DFT results

| Compound | Symmetry | System | experiment | Theory | Remark | Result |
|---|---|---|---|---|---|---|
| Ga<sub>2</sub>AlN<sub>2</sub>P | P3m1, no. 156 | - | - | OFR2 | - | theoretical band gap 0.00 eV |
| Mo3Ru | Immm | - | - | DFT-r2SCAN | - | density of states within about 0.2 eV of the Fermi level 0.885 states/eV per atom; mean Fermi velocity 4.401 10⁵ m/s; Drude plasma energy (mean over directions) 6.201 eV; resistivity times mean free path, ρλ (mean over directions) 7.070 10⁻¹⁶ Ω m² |
| Al<sub>3</sub>PAs<sub>2</sub> | I-4m2, no. 119 | - | - | PBEsol on HSE06 bands with spin–orbit coupling | - | electron mobility at 300 K (mean over directions) 490.1 cm²/(V s); electron mobility at 300 K (in the basal plane) 481.7 cm²/(V s); electron mobility at 300 K (along c) 507.0 cm²/(V s); electron mobility at 300 K (in the strained plane, on average) 481.7 cm²/(V s); electron mobility at 300 K (normal to the strained plane) 507.0 cm²/(V s); hole mobility at 300 K (mean over directions) 183.7 cm²/(V s) |
| TeO<sub>2</sub> | Fdd2, no. 43 | - | TeO2 (amorphous): optical gap = 3.79 eV (bulk glass) | DD-r2SCANH | - | theoretical band gap 5.30 eV |
| NbPd | P4/nmm, no. 129 | - | - | PBEsol+SOC | without LO-TO splitting | highest zone-center phonon frequency 229 cm⁻¹ |
| ScTiB<sub>4</sub> | P6/mmm, no. 191 | 1 + 1 superlattice | - | PET-OMAD-S (machine-learned potential) | - | formation energy -1.02 eV per atom |
| SrLa<sub>2</sub>AlN | P4/mmm, no. 123 | - | - | DFT-r2SCAN | - | resistivity times mean free path, ρλ (along c) 34.93 10⁻¹⁶ Ω m² |
| Ti<sub>2</sub>NbN<sub>3</sub> | Immm, no. 71 | - | - | MS-B86bl | - | density of states within about 0.2 eV of the Fermi level 0.401 states/eV per atom |
| MgIn<sub>2</sub>Se<sub>4</sub> | I-4, no. 82 | - | - | DFT (LDA) | doubtful: it includes the strain energy of another functional's geometry | formation energy -0.69 eV per atom |
| CdZn3SeTe3 | Amm2 | +1% biaxial strain in the (010) plane | - | DFT-PBEsol | - | theoretical smallest direct gap 0.726 eV |
| Ga<sub>2</sub>AlAsSb<sub>2</sub> | I-4m2, no. 119 | -3% uniaxial strain along [110] | - | DFT-PBEsol | - | lattice constant a 5.247 Å; lattice constant c 9.167 Å; density 6.382 g/cm³; mean distance to the nearest neighbour 2.703 Å; shortest distance from Ga to its first shell of neighbours 2.687 Å; longest distance from Ga to its first shell of neighbours 2.870 Å |
| Ga<sub>4</sub>PAsSb<sub>2</sub> | Pmm2, no. 25 | - | - | DFT-PBEsol | - | volume 24.8 Å³ per atom |
| FrLuSe2 | R-3m | +0.8% biaxial strain in the (10-10) plane | - | DFT-r2SCAN | - | volume 32.4 Å³ per atom |
| MgAl<sub>2</sub>Se<sub>4</sub> | I-42m, no. 121 | +1.5% biaxial strain in the (001) plane | - | DD-r2SCANH | - | theoretical band gap 3.73 eV |
| Mg<sub>3</sub>BN<sub>3</sub> | P4/mmm, no. 123 | -3% biaxial strain in the (001) plane | - | DFT-r2SCAN | - | energy relative to the unstrained cell 20.17 meV/atom; mean in-plane stress, positive in tension -10.56 GPa |
| CuAu-ordered CuGaS<sub>2</sub> | - | - | CuGaS2 (chalcopyrite, I-42d): band gap = 2.53 eV (298 K, direct) | M11 | - | theoretical band gap 6.69 eV |